When Cd1 Cs1 K1 Pb1 in P21/m is calculated with r2SCAN+rVV10, the volume is 41.5 A^3/atom. When C3 Gd2 Mo2 in C2/m is calculated with r2SCAN, the D_calc is 8.51 g/cm³, the signed distance to the hull of all other phases (positive above) is -48 meV atom⁻¹, the cohesion energy is 6.40 eV/atom and the DOS at the Fermi level is 0.24 per eV per atom. We ran r2SCAN on NaPdTe in P4/nmm and found that its magnetization M is 0.00 Bohr magnetons per atom. When Cl4 O1 W1 in I4 is calculated with r2SCAN+D4, the energy gain from the polar distortion is 19.2 meV atom⁻¹ and the ferroelectric switching barrier is 19.2 meV atom⁻¹. When Cu1 Pr2 Tl1 in Fm-3m is calculated with r2SCAN (remark: 4f moments left out), the maximum magnetic moment on an individual atom is 0.12 μ_B, the spontaneous magnetization is 0.05 T, the absolute value of the spin polarization at EF is 37 % and the energy change from FM to the most stable non-FM ordering is 7 meV per magnetic atom. When Al1 Cu17 Ni3 Zr13 in P1 is calculated with r2SCAN, the volume is 15.7 A^3/atom. When Sr1 Zn2 in Imma (wavelength: 555, thickness: 10) is calculated with PBEsol, for the best-conducting or the mean polarisation, the lowest plasmon energy (best-conducting or mean polarization) is 10.46 eV. When C1 Ga1 Nb1 Sc1 in P-3m1 is calculated with r2SCAN, the formation enthalpy is -0.61 eV/atom. We ran HSE06 on Bi2 O9 Sb2 Sr1 in I4/mmm and found that its computed minimum vertical gap between the valence and conduction bands is 3.05 eV. When Cs3S4I9 in P2 is calculated with HSE06, the computed minimum vertical gap between the valence and conduction bands is 2.67 eV. When Ca3HgC2 in P4/mmm is calculated with r2SCAN, the formation enthalpy is -0.30 eV/atom. We ran r2SCAN+rVV10 on BaBeAlI7 in P1 and found that its pressure dependence of the mean index of refraction d⟨n⟩/dP is 85.70 10⁻³ per GPa, its max. AOFM for longitudinal acoustic waves is 215.2 10⁻¹⁵ s³/kg and its highest value of the Brillouin figure n⁷p²/(ρv) is 1162.4 10⁻⁹ m² s/kg. We ran r2SCAN on Hf1 O6 Rb2 U1 in P4/mmm and found that its D_calc is 7.58 g/cm³, its signed distance to the hull of all other phases (positive above) is 50 meV atom⁻¹ and its cohesion energy is 6.12 eV/atom. When NaLuTi2O6 in R3 is calculated with HSE06, the total (electronic + ionic) dielectric constant is 19.4. When Ga1 Ru1 Y4 in P21/m is calculated with r2SCAN, the formation enthalpy is -0.39 eV/atom. When cubic Na3PSe4 in I-43m is calculated with r2SCAN+rVV10, the D_calc is 3.64 g/cm³, the signed distance to the hull of all other phases (positive above) is -24 meV atom⁻¹ and the cohesion energy is 3.12 eV/atom.